We ran DFT (PBE) on a sheet of W2S3Se and found that its cell length a is 3.218 angstrom, its unit-cell parameter b is 5.569 angstrom, its avg. NN distance rNN is 2.438 angstrom, its thickness t measured between outermost atomic centres is 3.302 angstrom, its shortest Se–neighbor distance in the first coordination shell is 2.544 angstrom and its longest Se bond length in the first coordination shell is 2.547 angstrom.